Crystal & Space group & Functional & Remark & Result \\
\hline
VNiPt2 & I4/mmm, #139 & r2SCAN & - & formation energy -0.50 eV per atom \\
LaNi2Ru3 & P6/mmm, #191 & r2SCAN & the magnetic order is undecided & maximum on-site magnetic moment 0.33 μB; μ_0M 0.13 T; spin polarization ratio at the Fermi energy (absolute value) 6 %; energy gain of the FM state over the most stable alternative spin configuration 3 meV per magnetic atom \\